Simulation summary

β-Si3N4(0001) with a mixed termination of 6.0 NH2 nm⁻² and 6.0 NH nm⁻², etch step (*N)2(*NH)SiF + HF(g) + H2O(g) → (*N)2SiF2···*NH2 + H2O(g) (HF adding across the Si-N back bond (to *NH), with H2O as the proton's relay; biaxially strained by -2%), simulation box with 1.44 nm² in-plane area / rev-vdW-DF2//r2SCAN+rVV10 (remark: not checked against measurements) / co-adsorption energy of both molecules before reaction (negative if bound) -1.28 eV